Computed values

Calculations on the reaction O-H* + Ru(tmm)(CO)3 → O-Ru(CO)3(tmm·H)* (Ru(tmm)(CO)3 = tricarbonyl(trimethylenemethane)ruthenium) at a full inhibitor layer of (dimethylamino)dimethyl(3,3,3-trifluoropropyl)silane (bound by SiMe2(C2H4CF3)(NMe2) + H* → SiC5H10F3* + C2H7N; 0.7 per nm²) on amorphous SiO2 with a methylated surface, used as a model of SiOCH, having 2.8 Si-CH3 and 1.4 OH per square nanometer (1.45 nm² cell) with rev-vdW-DF2//r2SCAN+rVV10 (remark: not checked against measurements; an unconfirmed saddle; one patch of a glass that a learned potential made; the slab may have a lower form) yield a transition-state energy (relative to the separated reactants) of 1.59 eV, an activation barrier (from the adsorbed state) of 2.12 eV and a shift of the transition-state energy by the inhibitor (inhibited less uninhibited surface, each at its best site) of 1.12 eV.